DFT results

ordered Ge0.2Si0.8C (I-4m2), at the lattice parameters of SnSi4C5 / HSE / calculated minimum vertical band gap: 2.521 eV